Computed values

interstitial germanium close to the interface of a HfO2/SiO2 bilayer on (001)-oriented Si0.75Ge0.25 biaxially strained to the Si lattice constant, 0.9 Å into the Si0.75Ge0.25 from interface 4, the lower (001) face of Si0.75Ge0.25 against SiO2, bonded to 3 O at charge +2, bonded to 2 Si at charge -1 / HISS (remark: one site in one model; one charge is only metastable; the same calculation in HSE06 missed its lab check) / (0/-1) charge transition level above the VBM of Si0.75Ge0.25 1.94 eV
normal Si-Si bond with an extra H atom near the interface of SiO2 on the (001) face of Si0.75Ge0.25 strained to Si, d_int = 1.6 Å (in Si0.75Ge0.25, from interface #1) / HISS (remark: one site in one model; a metastable level in HSE06; its depth differs with its charge; the same calculation in HSE06 missed its lab check) / (+1/0) charge transition level above the VBM of Si0.75Ge0.25 0.82 eV / (0/-1) charge transition level above the VBM of Si0.75Ge0.25 0.83 eV